According to r2SCAN, O-vacancy defect in a-In-Ga-Zn-O of metal composition In:Ga:Zn = 1:2:1 (atomic) (171-atom sample no. 2, Fermi level at the conduction band minimum, against ½O2) (remark: a learned potential made the glass; not checked against measurements; corrected for the glass's own relaxation) has a lowest formation energy plus long-range migration barrier (charge +2) of 3.04 eV. At the PBE0-D3(BJ) on r2SCAN+rVV10 geometries level, one triplet O2 molecule in amorphous SiO2 containing one OH for every six silicon atoms (simulated as Si36O75H6) (at one cell's bottleneck, in a ring of 11 Si and 11 O atoms, centred 1.69 Å from the nearest atom of the undisturbed glass, closest contact O to O 2.45 Å) (remark: not checked against measurements; the glass is a bond-switching model; the search can miss sites where the gas takes an electron or reacts) shows a barrier to permeation (highest point of the easiest path through the glass, relative to the free gas) of 0.97 eV and a barrier to diffusion (highest point of the easiest path through the glass, relative to the lowest site) of 1.16 eV. At the rev-vdW-DF2 level, the RuF2_ads → RuF_ads + F_ads step on the Ru/Si-terminated surface of CsCl-type RuSi(110) (remark: this method missed its lab check) shows an activation barrier from the adsorbed reactant of 0.35 eV. At the DD-PBE0 level, Cl_O in low-density a-InGaZnO4 (4.75 g/cm³) (at an O site originally bonded to Ga at 1.82 Å, In at 2.06 Å, In at 2.11 Å, Fermi level at the conduction band minimum, against ½Cl2 and ½O2) (remark: a learned potential made the glass; not checked against measurements; one site in one model; a lower form of another sort isn't counted) shows a formation energy (charge +1) of 2.77 eV. According to r2SCAN, a V_O–S complex near the a-Al2O3/bixbyite In2O3(001) interface (0.0 Å into the bixbyite In2O3 from interface 1) (remark: one site in one model; shallow levels aren't counted) has a stable charge across the gap of bixbyite In2O3 of 0.00 e. According to r2SCAN, an O atom (neighbours Zn at 1.96 Å (which has 4 O), Zn at 1.97 Å (4 O), Zn at 2.08 Å (4 O), Zn at 2.18 Å (3 O); 2.72 Å from the defect) at an O vacancy (charge 0; the missing O was bonded to 4 Zn; nearest metals Zn at 1.4 Å, Zn at 1.7 Å, Zn at 2.1 Å, Zn at 2.5 Å and Zn at 3.6 Å) in amorphous In-Zn oxide (In:Zn = 1:5) (remark: such values missed their lab check; a learned potential made the glass) has a quadrupole coupling C_Q of ¹⁷O of -1.74 MHz and a field-gradient asymmetry η of 0.77. At the r2SCAN-D4/SMD//B3LYP-D4 with no outer waters level, the aqueous conversion of [Zr(C3H2O4)(OH)3(H2O)]⁻ (distorted octahedral, singlet, ligand bound by 2 carboxyl O) to [Zr(C3H2O4)(OH)3]⁻ (trigonal bipyramidal, singlet, ligand bound by 2 carboxyl O) (balanced by liquid water; ligand, in any protonation state: malonate) (remark: not checked against measurements) shows a standard Gibbs energy change at 25 °C of 15.6 kJ/mol. At the LDA level, the monoclinic P21/c phase of ZrO2 with 6.25 cat.% Ge and an uncompensated O-vacancy site fraction of 3.12% (stress-free, one quasi-random Zr30Ge2O62 cell) (remark: not checked against measurements) shows a mean static permittivity (at fixed strain) of 20.1, a mean optical permittivity of 5.44, a lowest principal static permittivity (at fixed strain) of 17.4, a middle principal static permittivity (at fixed strain) of 20.7 and a highest principal static permittivity (at fixed strain) of 22.1. At the r2SCAN level, an extra Ca atom in methyl-doped organosilicate glass (SiCOH) at one CH3 to three Si (charge +2, mean over cells) (remark: the glass is a bond-switching model) shows a Bader charge of Ca (at the transition state of migration) of 1.73 e, a net spin moment (at the transition state of migration) of 0 μB, a distance from Ca to its nearest atom (at the transition state of migration) of 2.35 Å and a strain energy of the glass (at the transition state of migration) of 1.58 eV. At the transition-state theory on rev-vdW-DF2//r2SCAN+rVV10 level, bis(cyclopentadienyl)dimethylhafnium adsorbed on amorphous HfO2 film surface with an areal OH density of 6.7/nm² (1.19 nm² cell, gas at 10 Pa) (remark: not checked against measurements; one patch of a glass that a learned potential made) shows a log10 of the equilibrium fractional coverage by the intact molecule, ignoring reactions (250 °C) of -5.0. At the PBEsol level, rock-salt MgO with 4 Be for Mg in 16 formula units (one quasi-random cell, (001) film clamped to the lattice of TiN, space group P1, pseudocubic axes a ≤ b) (remark: not checked against measurements) shows a lattice constant a of 4.192 Å, a lattice constant b of 4.197 Å, a lattice constant c of 4.176 Å, a volume per formula unit of 18.35 Å³ and a largest deviation of a cell angle from 90° of 1.5 degrees. According to PBEsol + Boltzmann transport with a constant mean free path, LaFe4P12 (space group Im-3) (r2SCAN structure) (remark: the same calculation in r2SCAN missed its lab check) has an apparent carrier density from the size of the mean Hall coefficient at 295 K of 1.10 ×10²² cm⁻³ and a Hall mobility at 295 K per nm of mean free path of 1.56 cm²/(V s).